DFT results

According to r2SCAN+rVV10, SiO2(101) (α-cristobalite, 4.9 single silanols per nm² as prepared) after adsorption of HCl to a coverage of 0.6 per nm² (surface area of 1.63 nm² per cell) (remark: from a provisional projection) has an average Cl–Si ICOHP of added Cl bonded to 1 Si of -8.01 eV and a mean ICOBI per Cl–Si bond, added Cl with 1 Si neighbors of 0.88.